1. gaseous Ga(OH2)⁺, singlet, cation of: aquagallium: ωB97X-D3(BJ) Ga–O separation 2.236 Å